crystal & symmetry & case & functional & remark & result \\
\hline
PtAgC4N4 & Cmcm & - & r²SCAN+rVV10 & - & density of states within about 0.4 eV of the Fermi level 0.283 states/eV per atom \\
NaAg5Po2F2 & I4/mmm & - & HSE06 & - & density of states within about 0.4 eV of the Fermi level 0.078 states/eV per atom \\
Ga$_{2}$AlN$_{2}$As & P3m1, No. 156 & - & r²SCAN+SOC & - & density of states within about 0.4 eV of the Fermi level 0.096 states/eV per atom \\
CoNi$_{3}$Cu$_{2}$In$_{2}$ & Fmmm, No. 69 & - & PBEsol & - & density of states within about 0.4 eV of the Fermi level 0.860 states/eV per atom; spin polarisation near the Fermi level -31.20 %; shear modulus (Hill average) 63.93 GPa; Young's modulus (Hill average) 169.7 GPa; highest zone-centre vibration of the computed cell 270.2 cm⁻¹; largest spin moment on one atom 0.741 μB \\
Ti$_{3}$Ru$_{2}$PtFe$_{3}$Al$_{3}$ & Imm2, No. 44 & - & HSEsol & - & density of states within about 0.4 eV of the Fermi level 0.462 states/eV per atom \\
Ti$_{3}$MoWAl & I4/mmm, No. 139 & - & HSEsol & - & density of states within about 0.4 eV of the Fermi level 0.700 states/eV per atom; highest zone-centre vibration of the computed cell 333.3 cm⁻¹ \\
Mg$_{2}$IrAl$_{3}$ & P6$_{3}$/mmc, No. 194 & - & TASK & - & density of states within about 0.4 eV of the Fermi level 0.355 states/eV per atom \\
Sc$_{6}$Se$_{5}$S & P$\bar{6}$2m, No. 189 & - & r²SCAN & - & density of states within about 0.4 eV of the Fermi level 0.638 states/eV per atom; highest zone-centre vibration of the computed cell 279.8 cm⁻¹; energy of mixing from ScS and ScSe in the P63/mmc structure 4.961 meV/atom \\
Sr$_{2}$Mg$_{2}$HfScPt$_{4}$ & C222, No. 21 & - & PBEsol & - & density of states within about 0.4 eV of the Fermi level 0.553 states/eV per atom; shear modulus (Hill average) 28.84 GPa; Young's modulus (Hill average) 77.94 GPa; highest zone-centre vibration of the computed cell 311.5 cm⁻¹; energy of mixing from SrMgScPt2 and SrMgHfPt2 in the I-4m2 structure -7.162 meV/atom; Poisson's ratio (Hill average) 0.351 \\
NbSi$_{5}$C$_{6}$ & P3m1, No. 156 & - & AM05 & - & density of states within about 0.4 eV of the Fermi level 0.205 states/eV per atom \\
TiRuFeAl & I$\bar{4}$m2, No. 119 & - & vdW-DF-cx & - & density of states within about 0.4 eV of the Fermi level 0.954 states/eV per atom; spin polarisation near the Fermi level -40.10 %; largest spin moment on one atom 0.714 μB \\
LaTi2Rh2 & Fmmm & - & mBEEF & - & density of states within about 0.4 eV of the Fermi level 0.873 states/eV per atom \\
Zr8AgAuGa2 & P422 & - & r²SCAN & - & density of states within about 0.4 eV of the Fermi level 1.082 states/eV per atom; energy of mixing from Zr4AgGa and Zr4AuGa in the I422 structure 0.189 meV/atom \\
TaWMo2Si8 & Pmmm & - & PBEsol & - & density of states within about 0.4 eV of the Fermi level 0.217 states/eV per atom; shear modulus (Hill average) 172.7 GPa; Young's modulus (Hill average) 408.6 GPa; Poisson's ratio (Hill average) 0.183; longitudinal speed of sound in a polycrystal 7.473 km/s; transverse speed of sound in a polycrystal 4.654 km/s \\
VCo & Cmmm, No. 65 & - & PBEsol & - & density of states within about 0.4 eV of the Fermi level 1.184 states/eV per atom; highest zone-centre vibration of the computed cell 296.6 cm⁻¹ \\
Cu$_{2}$SnSTe$_{2}$ & Cmc2$_{1}$, No. 36 & - & vdW-DF-cx & - & density of states within about 0.4 eV of the Fermi level 0.316 states/eV per atom \\
1T-NbS2 & P-3m1 & - & r²SCAN+D3(BJ) & - & density of states within about 0.4 eV of the Fermi level 0.515 states/eV per atom; highest zone-centre vibration of the computed cell 402.3 cm⁻¹ \\
AgCuAu₂Ba₄As₄ & #44 & - & LDA & - & density of states within about 0.4 eV of the Fermi level 0.128 states/eV per atom; energy of mixing from Ba2AuCuAs2 and Ba2AuAgAs2 in the P-6m2 structure -2.828 meV/atom \\
TaVSn$_{2}$ & I4mm, No. 107 & - & HSE03 & - & density of states within about 0.4 eV of the Fermi level 0.620 states/eV per atom; highest zone-centre vibration of the computed cell 275.1 cm⁻¹ \\
ordered TaW$_{0.5}$Mo$_{0.5}$ & P4/mmm, No. 123 & - & r²SCAN & - & density of states within about 0.4 eV of the Fermi level 0.750 states/eV per atom \\
Ta$_{8}$CoSi$_{3}$ & P422, No. 89 & - & r²SCAN & - & density of states within about 0.4 eV of the Fermi level 0.612 states/eV per atom; highest zone-centre vibration of the computed cell 440.2 cm⁻¹; energy of mixing from Ta2Si and Ta2Co in the I4/mcm structure -31.34 meV/atom \\
ordered NbAs$_{0.125}$P$_{0.875}$ & Cmm2, No. 35 & at p = 6 GPa & rev-vdW-DF2 & - & density of states within about 0.4 eV of the Fermi level 0.256 states/eV per atom \\
half-Heusler DyPtBi & - & - & PBEsol & - & density of states within about 0.4 eV of the Fermi level 2.021 states/eV per atom; spin polarisation near the Fermi level -88.93 %; largest spin moment on one atom 4.767 μB \\
ZnCdCu$_{4}$O$_{6}$ & Pmm2, No. 25 & - & r²SCAN & - & density of states within about 0.4 eV of the Fermi level 0.311 states/eV per atom; shear modulus (Hill average) 37.40 GPa; Young's modulus (Hill average) 99.37 GPa; Poisson's ratio (Hill average) 0.329; longitudinal speed of sound in a polycrystal 4.674 km/s; transverse speed of sound in a polycrystal 2.362 km/s \\
HfZr3Ga4Sb4 & I4mm & - & HSE06 & - & density of states within about 0.4 eV of the Fermi level 0.523 states/eV per atom \\
Hf$_{4}$TaW$_{3}$Si$_{4}$ & I$\bar{4}$2m, No. 121 & (001)-plane biaxial strain: -2.25%, cell clamped out of plane & r²SCAN & doubtful & density of states within about 0.4 eV of the Fermi level 0.416 states/eV per atom \\
Ba$_{2}$Pd$_{2}$SiGe$_{5}$ & Amm2, No. 38 & - & vdW-DF2 & - & density of states within about 0.4 eV of the Fermi level 0.432 states/eV per atom; energy of mixing from BaPdSi3 and BaPdGe3 in the I4mm structure 3.931 meV/atom \\
Sn4S2Se5Te & P3m1 & - & LDA (VWN) & - & density of states within about 0.4 eV of the Fermi level 0.181 states/eV per atom \\
Sn$_{2}$GeSi$_{9}$ & P3m1, No. 156 & under uniaxial strain of +2.4% in the [0001] direction & LAK & - & density of states within about 0.4 eV of the Fermi level 0.100 states/eV per atom; energy relative to the unstrained cell 7.373 meV/atom; uniaxial stress, positive in tension 4.209 GPa \\
CoNi$_{3}$Si$_{8}$ & Pm$\bar{3}$m, No. 221 & uniaxial [110] strain of -2.25%, laterally clamped & r²SCAN & - & density of states within about 0.4 eV of the Fermi level 0.132 states/eV per atom; energy relative to the unstrained cell 6.340 meV/atom; uniaxial stress, positive in tension -7.401 GPa \\
MgTiAg4 & Cmmm & - & r²SCAN+SOC & - & density of states within about 0.4 eV of the Fermi level 0.451 states/eV per atom \\
Nb$_{2}$S$_{3}$O & Pm, No. 6 & - & TM & - & density of states within about 0.4 eV of the Fermi level 0.486 states/eV per atom \\